Simulation summary

1. W substituting for Ru at the Σ5 (310)[001] symmetric tilt grain boundary in CsCl-type RuAl, one solute atom per 0.84 nm²: r2SCAN meta-GGA (remark: not checked against measurements) segregation energy from a substitutional site in bulk RuAl (negative if bound) (most stable site) -1.18 eV